Simulation summary

With DFT-r2SCAN, we obtain for RbHgZnF6 (space group F-43m) a volume per atom of 16.1 A^3/atom.

Calculations on Mg4NiO5 (space group P63/mmc) (temperature: 300) with r2SCAN+U (remark: without scattering by spins) yield a maximum directional κ_L at 300 K from the r2SCAN+U phonon Boltzmann transport equation of 22.16 W m-1 K-1, a directionally averaged isotopically pure lattice thermal conductivity κ_lat at 300 K from the Boltzmann transport equation with r²SCAN+U of 20.60 W m-1 K-1, a r2SCAN+U phonon thermal conductivity in the a direction at 300 K from Boltzmann transport theory of 22.16 W m-1 K-1, a r2SCAN+U phonon thermal conductivity in the b direction at 300 K from the Boltzmann transport equation of 22.16 W m-1 K-1 and a κ_L along c at 300 K (r2SCAN+U, phonon BTE) of 12.60 W m-1 K-1.

With Boltzmann equation in PET-MAD, on a structure that the potential relaxed and DFT didn't, we obtain for Sc4C3 (space group I-43d) (temperature: 300) a mean phonon thermal conductivity κ_ph at 300 K from the Peierls-Boltzmann equation with a learned interatomic potential of 11.06 W m-1 K-1, a maximum directional lattice thermal conductivity κ_lat at T = 300 K (BTE with MLIP force constants) of 11.06 W m-1 K-1, a lattice contribution to the thermal conductivity at 300 K, minimized over direction (Boltzmann equation, ML interatomic potential) of 11.06 W m-1 K-1, an anisotropy factor κ_lat(max)/κ_lat(min) at T = 300 K from the BTE with MLIP force constants of 1.00, an isotopically pure mean κ_L at 300 K (MLIP, BTE) of 11.07 W m-1 K-1 and a mean ratio of phonon linewidth to phonon frequency at 300 K from the Boltzmann equation with MLIP force constants of 0.98 %.

Calculations on the (01-15) surface plane of Sc7As4Te3 (space group R-3m) with DFT-PBEsol yield an E_surf of 0.98 J m⁻².

Calculations on Sn4AsSe3 (space group Pm-3m) (spin-orbit: if heavy) with Eliashberg theory (on r2SCAN's linear response, with PBEsol's spin-orbit correction) yield a superconducting T_c within the isotropic approximation to Eliashberg theory of 8.1 K, a superconducting transition temperature from anisotropic Eliashberg theory in r2SCAN, including any correction for spin-orbit coupling of 8.3 K, a λ_ep of 1.32, a logarithmic average phonon frequency ω_log in r2SCAN, including any spin-orbit correction of 7.5 meV, an electronic heat capacity coefficient calculated with r2SCAN, after any correction for spin-orbit interaction of 18.96 mJ/(mol K²) and a clean-limit λ_L (r2SCAN, SOC-corrected where applicable) of 89 nm.

Calculations on ZnAlNOF6 (space group Pnma) with HSE06+D3 yield a volume per atom of 12.1 A^3/atom.

Calculations on HfPtSn (space group F-43m) (gap: G0W0, wavelength: 365, period: 100, width: 30, height: 150) with r2SCAN with the gap of G0W0@r2SCAN, with independent particles yield a n_film(365 nm) of 4.20 and a 365 nm k value of the film of 3.25.

With DFT-HSE06, we obtain for ZnHf2Zr3Ta2O16 (space group P1) a bulk modulus K at the HSE06 level of 209 GPa, an elastic shear modulus μ at the HSE06 level of 107 GPa and a Young's modulus calculated with HSE06 of 275 GPa.